monoclinic HfO<sub>2</sub> in P2<sub>1</sub>/c, defect pair of a missing O atom and substitutional Sc on the Hf site, charge 0, spin 1/2, on the O site with 3 Hf at a mean 2.08 Å, about C1 symmetry, nucleus: O with 3 Hf at 2.04 to 2.16 Å, 3.73 Å from the atom with the most spin by r2SCAN on HSE06 geometries → ¹⁷O NQCC 0.98 MHz, integrated spin magnetization in the atom's Voronoi volume 0.034 electrons
HfZrO<sub>4</sub> in Pc, defect pair of an O interstitial and substitutional Si on the Hf site, polar orthorhombic phase, Hf and Zr in alternate (001) planes, charge -1, spin 1/2, about C1 symmetry, nucleus: O with 1 Si at 1.75 Å, 1 O at 1.98 Å and 2 Zr at 2.14 to 2.29 Å, part of the defect and with the most spin by HSE (remark: this charge is never the stable one; the sign means little, as η is near 1) → ¹⁷O NQCC -5.68 MHz, EFG asymmetry parameter η 0.90